Crystal & Symmetry & System & Method & Remark & Result \\
\hline
orthorhombic Ca2Ga2O5 & Ima2 & copper atom occupying a gallium lattice site (Cu_{Ga}) (6-fold site), substituted fraction x = 1/8 & DFT (LDA) & doubtful & computed widest gap near the Fermi level 1.405 eV \\
monoclinic AcK2LaS4 & P2/m & - & DFT-HSE06 & - & computed widest gap near the Fermi level 3.629 eV; computed gap between filled and empty levels 3.629 eV \\